DFT results

Task: estimate the r2SCAN result for TiAl2 (space group I41/amd).
Answer: energy of formation -0.47 eV per atom

Q: What does r2SCAN+rVV10 give for LaY3Sb4 (space group Cmmm, no. 65)?
A: The volume is 30.9 Å³ per atom.

Q: What does DFT (r2SCAN) give for Ni3O(OH)4 (space group P-3m1, no. 164) (start: r²SCAN)?
A: The band gap of the r2SCAN run from which G0W0 starts is 2.87 eV.

Q: What does r2SCAN give for the (331) face of Zr6Pd7Al16 (space group Fm-3m, no. 225)?
A: The surface energy is 1.81 J/m².

Q: What does r2SCAN give for Ti6Ga2N (space group P-3m1, no. 164)?
A: The largest atomic moment is 0.22 μB, the magnetisation is 0.00 T, the size of the spin polarisation at Fermi level is 0.00 % and the lead of parallel spins over the best other order is -4 meV per magnetic atom.

Q: What does r2SCAN give for the (103) face of BaPd2As2 (space group P4/mmm, no. 123)?
A: The work function is 3.47 eV.

Q: What does r2SCAN+rVV10, against HSE06's band edges give for Sb on Te's site in MgHgTe2 (space group R3m)?
A: The defect's deepest level, from the nearer band edge is 0.18 eV, the defect's donor level, below the conduction-band bottom is 0.85 eV, the defect's acceptor level, above the valence-band top is 0.18 eV, the defect's classical barrier to capture is 1.30 eV and the peak energy of the acceptor's emission is 0.75 eV.

Task: estimate the r2SCAN result for Ba3Ga5 (space group P63/mmc).
Answer: energy of formation -0.52 eV per atom